Simulation summary

MACE-MPA-0 (machine-learned potential) gives a V(Se)× center in hexagonal ordered W0.5Mo0.5SeTe in P-6m2, No. 187 (-0.75% biaxial strain in the (0001) plane of the ordered structure, 24-atom supercell, referenced to the pure elements) (remark: doubtful: it includes the strain energy of another functional's geometry) an energy of formation of 2.63 eV. r2SCAN+D3(BJ) gives a H(i)× center in tetragonal HLiO in P4/nmm, No. 129 (relative to the pure elements, supercell of 48 atoms) an energy of formation of 2.90 eV. r2SCAN gives a V(Te)× center (next to 1 Cd and 3 Hg) in trigonal ordered Cd0.5Hg0.5Te in P3m1, No. 156 (relative to the pure elements, supercell of 36 atoms) an energy of formation of 2.27 eV. PBEsol gives a V(Ir)× center in orthorhombic Al4CoCu2Ir in Cmm2, No. 35 (relative to the pure elements, supercell of 32 atoms) an energy of formation of 3.29 eV. PBE predicts that a V(Ir)× center (site 2 of 2) in orthorhombic Ir2O8RuW in Pmmm, No. 47 (relative to the pure elements, supercell of 24 atoms) has an energy of formation of 0.80 eV. r2SCAN+D4 gives a V(O)× center in cubic MgO in Fm-3m, No. 225 (in the magnesium-rich limit, using a cell of 32 atoms) an energy of formation of 1.50 eV. LDA gives a V(Ni)× center in vaesite (NiS2) (in the nickel-rich limit, using a cell of 24 atoms) an energy of formation of 1.18 eV. LDA gives a Zn(Se)× center in rhombohedral ordered ZnSe0.5Te0.5 in R3m, No. 160 (relative to the pure elements, supercell of 28 atoms) (remark: doubtful: it includes the strain energy of another functional's geometry) an energy of formation of 4.14 eV. r2SCAN+rVV10 gives a S(Sn)× center in monoclinic HfSSnTe3 in Pm, No. 6 (relative to the pure elements, supercell of 24 atoms) (remark: doubtful: it includes the strain energy of another functional's geometry) an energy of formation of 1.36 eV. r2SCAN+D3(BJ)-ATM gives a H(i)× center in wurtzite GaP (in the gallium-rich limit, using a cell of 36 atoms) (remark: doubtful: it includes the strain energy of another functional's geometry) an energy of formation of 2.15 eV. revPBE gives a neutral Ag vacancy (site 6 of 10) in Ag10Cu2Sn3Sb in Pm (32-atom cell, from the pure elements) (remark: doubtful: it includes the strain energy of another functional's geometry) an energy of formation of 0.27 eV. SevenNet-l3i5 (machine-learned potential) predicts that a Se(i)× center in tetragonal Bi2O2Se in I4/mmm, No. 139 (relative to the pure elements, supercell of 25 atoms) has an energy of formation of 1.81 eV.